Computed values

We ran HSE06 on r2SCAN geometries on a Zn atom (bonded to 4 O; to 5 O without the defect; 2.58 Å from the defect) at interstitial H (charge -1; as a hydroxyl; nearest metals Zn at 2.5 Å, Ga at 2.6 Å, Zn at 2.6 Å, Ga at 2.8 Å and In at 2.8 Å) in a-InGaZnO$_4$ model prepared by cooling at 270 K/ps (remark: such values missed their lab check; a learned potential made the glass; it may ionize in a larger cell; metals trap two of the electrons, and in HSE06 such forms are almost never as stable as charge +1) and found that its quadrupole coupling C_Q of ⁶⁷Zn is 19.8 MHz.